| Formula | Space group | Case | Functional | Result |
|---|---|---|---|---|
| wurtzite zinc oxide | P63mc, no. 186 | Ga replacing Zn (Ga_Zn), charge state +1 | GGA-PBEsol | minimum principal value of the onsite force-constant tensor Φ_ii of the gallium atom 18.9 eV/Å²; on-site force constant of Ga along the intermediate principal axis 20.0 eV/Å²; on-site spring constant k_max of gallium in the direction of greatest stiffness 20.0 eV/Å² |
| bromellite (beryllium oxide) | - | Ga replacing Be (Ga_Be), charge state +1 | GGA-PBEsol | minimum principal value of the onsite force-constant tensor Φ_ii of the gallium atom 25.7 eV/Å²; on-site force constant of Ga along the intermediate principal axis 29.0 eV/Å²; on-site spring constant k_max of gallium in the direction of greatest stiffness 29.0 eV/Å² |
| indium gallium zinc oxide | R3m, no. 160 | site disorder neglected | GGA-PBEsol | minimum principal value of the onsite force-constant tensor Φ_ii of the gallium atom 16.4 eV/Å²; on-site force constant of Ga along the intermediate principal axis 19.1 eV/Å²; on-site spring constant k_max of gallium in the direction of greatest stiffness 19.1 eV/Å² |
| zinc blende Ge0.5Si0.5 | F-43m, no. 216 | Ga replacing Ge (Ga_Ge), ordered host, defect in charge state -1 | r²SCAN | onsite force constant Φ_ii of the gallium atom along any direction 11.2 eV/Å² |